| Compound | Symmetry | Case | Theory | Remark | Result | measured |
|---|---|---|---|---|---|---|
| In₂MoO₆ | #150 | ion: O, by: vacancy, directions: 1 | r2SCAN+U+rVV10 (on a learned potential's structures, which DFT didn't relax again where its forces were small, with any size correction from that potential's own relaxations) | here with no correction for the supercell's size | O vacancy migration barrier along the lowest-energy path 1.33 eV | - |
| Ca₄Se₃ | #166 | - | optB86b-vdW | - | cell volume per atom 28 Å³/atom | - |
| GaS | #166 | (0001) facet | band alignment in G0W0 (on r2SCAN's bands) | - | G₀W₀ ionisation potential (IP) 6.62 eV; E_vac − E_CBM (G_0W_0) 3.88 eV; VBO for holes coming from GaAs (G₀W₀, most stable face) 0.88 eV; G0W0 barrier min(Φe, Φh) for injection from GaAs 0.28 eV; ΔEc relative to GaAs (G0W0, most stable surface) 0.28 eV | GaS (P63/mmc): ionisation energy = 6.5 eV |
| KClO₄ | #62 | (210) facet | r²SCAN | - | surface formation energy 0.1 J m⁻² | - |
| Ag8Ge4TeSe4S7 | P1 | - | r2SCANh | - | formation energy from the elements -0.3 eV/atom | - |
| MgCdO₂ | #166 | - | HSE06 | - | computed direct gap Eg^dir 3.42 eV; computed SOC-corrected band gap 2.93 eV | - |
| HfTi₃N₄ | #65 | (201) facet | r²SCAN | - | E_vac − EF 2.5 eV | - |
| PrPdSb₂ | #129 | (112) facet | r²SCAN | - | surface formation energy 0.8 J m⁻² | - |